Simulation summary

near-interfacial V_O in an amorphous La<sub>2</sub>O<sub>3</sub>/SiO<sub>2</sub> bilayer, both layers amorphous, 6.0 Å into the amorphous SiO2 from interface 1 by HISS (remark: one site in one model; one charge is only metastable; the same calculation in HSE06 missed its lab check) -> 0/-1 trap level above the valence band edge of amorphous La<sub>2</sub>O<sub>3</sub> 6.92 eV, 0/-2 trap level above the valence band edge of amorphous La<sub>2</sub>O<sub>3</sub> 5.95 eV